First-principles data

ScInAl2O6 [P-3m1], -1% uniaxial strain along [11-20] | PBEsol | mean transverse strain 0.321 %
ZrW2MoN4 [P3m1], +1% uniaxial strain along [11-20] | r2SCAN | mean transverse strain -0.245 %
SrSnBi2 [I4/mmm], -0.8% uniaxial strain along [110] | PBEsol | mean transverse strain 0.268 %
rhombohedral CrMn<sub>3</sub>Ge<sub>4</sub> [#146], uniaxial strain ∥ [0001]: -1.2% | PBE | mean transverse strain 0.397 %
tetragonal CaSrO<sub>4</sub> [#97], uniaxial strain ∥ [001]: +3% | PBEsol | mean transverse strain -0.380 %
AlAsO4 [P3121], +0.8% uniaxial strain along [0001] | PBE | mean transverse strain -0.206 %
rhombohedral CaLu<sub>2</sub>ZrCu<sub>4</sub> [#166], uniaxial strain ∥ [0001]: +0.75% | PBE | mean transverse strain -0.182 %
hexagonal Mn<sub>6</sub>IrPd [#187], uniaxial strain ∥ [0001]: -0.8% | PBE | mean transverse strain 0.197 %
trigonal SnSi<sub>5</sub>C<sub>6</sub> [#156], uniaxial strain ∥ [0001]: +1.6% | PBE | mean transverse strain -0.156 %
hexagonal Sr<sub>3</sub>CrN<sub>3</sub> [#176], uniaxial strain ∥ [1-100]: +2% | PBE | mean transverse strain -0.316 %
hexagonal MgFBr [#194], uniaxial strain ∥ [1-100]: +1.2% | r2SCAN | mean transverse strain -0.558 %
silicon-II, uniaxial strain ∥ [110]: +1.5% | PBEsol | mean transverse strain -0.436 %
trigonal CoIr<sub>2</sub>Si<sub>6</sub> [#164], uniaxial strain ∥ [1-100]: +1% | PBE | mean transverse strain -0.362 %
ScInN2 [P4/mmm], +0.75% uniaxial strain along [001] | PBEsol | mean transverse strain -0.201 %
trigonal TiSn<sub>3</sub>S<sub>4</sub>Se<sub>4</sub> [#156], uniaxial strain ∥ [0001]: -2% | PBE+D3(BJ) | mean transverse strain 0.213 %
trigonal ZrWMo<sub>4</sub>N<sub>6</sub> [#156], uniaxial strain ∥ [1-100]: +3% | r2SCAN | mean transverse strain -0.698 %